## PbZnS₂ (No. 166), biaxially strained by -4.5% in the (0001) plane
rev-vdW-DF2 results
lattice constant a: 3.749 Å
lattice constant c: 47.99 Å
density: 5.744 g/cm³
mean distance to the nearest neighbour: 2.464 Å
shortest distance from Pb to its first shell of neighbours: 2.655 Å
longest distance from Pb to its first shell of neighbours: 2.655 Å

## Ti₃Mo₂N₅ (No. 166)
PBEsol results
lattice constant a: 2.974 Å
lattice constant c: 37.24 Å
density: 7.082 g/cm³
mean distance to the nearest neighbour: 2.102 Å

## GdSmCo₁₇ (No. 160)
PBE+U results
lattice constant a: 8.331 Å
lattice constant c: 12.12 Å

## Mo₄GaTe₈ (No. 216)
PBE results
lattice constant a: 10.98 Å
density: 7.399 g/cm³
mean distance to the nearest neighbour: 2.647 Å
shortest distance from Mo to its first shell of neighbours: 2.649 Å
longest distance from Mo to its first shell of neighbours: 3.055 Å

## ordered Mg₀.₂₅Cd₀.₂₅Zn₀.₅O (No. 156), biaxially strained by -1% in the (11-20) plane
PBEsol results
lattice constant a: 3.300 Å
lattice constant c: 10.72 Å
density: 5.384 g/cm³
mean distance to the nearest neighbour: 1.986 Å
shortest distance from Mg to its first shell of neighbours: 1.952 Å
longest distance from Mg to its first shell of neighbours: 1.993 Å

## W2MoO9 (P4/mmm), at 8 GPa
r2SCAN results
lattice constant a: 3.765 Å
lattice constant c: 11.29 Å
density: 6.302 g/cm³
mean distance to the nearest neighbour: 1.881 Å
shortest distance from W to its first shell of neighbours: 1.883 Å
longest distance from W to its first shell of neighbours: 1.887 Å

## ordered NbSnS₃Te₀.₅Se₀.₅ (No. 156)
rVV10 results
lattice constant a: 3.638 Å
lattice constant c: 24.48 Å
density: 4.865 g/cm³
mean distance to the nearest neighbour: 2.600 Å

## NaAg₄Sb₂ (No. 166), uniaxial strain ∥ [1-100]: +3%
PBEsol results
lattice constant a: 4.718 Å
lattice constant c: 24.60 Å
density: 7.545 g/cm³
mean distance to the nearest neighbour: 2.861 Å
shortest distance from Ag to its first shell of neighbours: 2.773 Å
longest distance from Ag to its first shell of neighbours: 3.616 Å

## NaLi₂Bi₃S₆ (No. 12), biaxially strained by +1.5% in the (010) plane
PBE results
lattice constant a: 7.069 Å
lattice constant b: 11.95 Å
lattice constant c: 7.010 Å
density: 5.102 g/cm³
mean distance to the nearest neighbour: 2.777 Å
shortest distance from S to its first shell of neighbours: 2.712 Å

## PdCo2NiO4 (P2/m), -0.75% biaxial strain in the (100) plane
PBE results
lattice constant a: 4.941 Å
lattice constant b: 2.822 Å
lattice constant c: 5.974 Å
density: 7.166 g/cm³
mean distance to the nearest neighbour: 1.881 Å
shortest distance from O to its first shell of neighbours: 1.858 Å

## ZrNbSi₂ (No. 47), 10 GPa
PBEsol results
lattice constant a: 3.639 Å
lattice constant b: 3.777 Å
lattice constant c: 4.495 Å
density: 6.458 g/cm³
mean distance to the nearest neighbour: 2.622 Å
shortest distance from Zr to its first shell of neighbours: 2.622 Å

## CdZrCSe (P3m1), +2% uniaxial strain along [0001]
PBE results
lattice constant a: 4.014 Å
lattice constant c: 6.722 Å
density: 5.215 g/cm³
mean distance to the nearest neighbour: 2.231 Å
shortest distance from Cd to its first shell of neighbours: 2.342 Å
longest distance from Cd to its first shell of neighbours: 2.342 Å

## GeSi7 (R3), +0.8% biaxial strain in the (0001) plane
PBEsol results
lattice constant a: 9.470 Å
lattice constant c: 5.715 Å
density: 3.022 g/cm³
mean distance to the nearest neighbour: 2.354 Å
shortest distance from Si to its first shell of neighbours: 2.339 Å
longest distance from Si to its first shell of neighbours: 2.434 Å

## La₃Ni₈B₆ (No. 69)
PBE results
lattice constant a: 5.160 Å
lattice constant b: 9.603 Å
lattice constant c: 16.88 Å

## TaMo₃S₆Se₂ (No. 44), uniaxial strain ∥ [100]: +2%
PBE+D3(BJ) results
lattice constant a: 3.290 Å
lattice constant b: 24.20 Å
lattice constant c: 5.556 Å
density: 6.151 g/cm³
mean distance to the nearest neighbour: 2.428 Å
shortest distance from S to its first shell of neighbours: 2.392 Å

## K14Co2O9 (P-3)
PBE+U results
lattice constant a: 7.529 Å
lattice constant c: 10.70 Å